First-principles data

formula; space group; functional; result
ZnPtTaO6; P4_2nm; r2SCAN; "nearest neighbours (Pt–O) 1.95 Å; nearest neighbours (Ta–O) 1.97 Å; nearest neighbours (Zn–O) 2.05 Å"
Ba4AuSe3; Pmmm; r²SCAN+rVV10; "nearest neighbours (Ba–Se) 3.28 Å; nearest neighbours (Ba–Au) 3.30 Å"
Li2CeCoH8; P-3m1; r2SCAN; "nearest neighbours (Co–H) 1.52 Å; nearest neighbours (Li–H) 2.02 Å; nearest neighbours (Ce–H) 2.46 Å"
V3Cr2Au; P4/mmm; r2SCAN; "nearest neighbours (V–Cr) 2.53 Å; nearest neighbours (V–Au) 2.76 Å"
Fr4USe5; I4; r²SCAN+rVV10; "nearest neighbours (U–Se) 2.62 Å; nearest neighbours (Fr–Se) 3.56 Å"
C7H6Cl4N2O2; Cc; r²SCAN+rVV10; "nearest neighbours (H–N) 1.02 Å; nearest neighbours (C–H) 1.08 Å; nearest neighbours (C–O) 1.23 Å; nearest neighbours (C–N) 1.33 Å; nearest neighbours (C–C) 1.37 Å; nearest neighbours (C–Cl) 1.72 Å"
LaCoH4; Cmcm; r2SCAN; "nearest neighbours (Co–H) 1.66 Å; nearest neighbours (La–H) 2.42 Å"
Gd2Co3Si5; Ibam; r2SCAN; "nearest neighbours (Co–Si) 2.28 Å; nearest neighbours (Gd–Si) 2.84 Å"
MgAm2(BO3)2; C2/m; r2SCAN; "nearest neighbours (B–O) 1.37 Å; nearest neighbours (Mg–O) 2.07 Å; nearest neighbours (Am–O) 2.60 Å"
Mg2SiSe4; I-42m; r²SCAN+rVV10; "nearest neighbours (Si–Se) 2.28 Å; nearest neighbours (Mg–Se) 2.57 Å"
Rb3BaPu2O9; Cm; r²SCAN+U; "nearest neighbours (Pu–O) 1.91 Å; nearest neighbours (Ba–O) 2.53 Å; nearest neighbours (Rb–O) 3.00 Å"
Na2NiPdH6; Fm-3m; r2SCAN; "nearest neighbours (Ni–H) 1.64 Å; nearest neighbours (Pd–H) 1.83 Å; nearest neighbours (Na–H) 2.46 Å"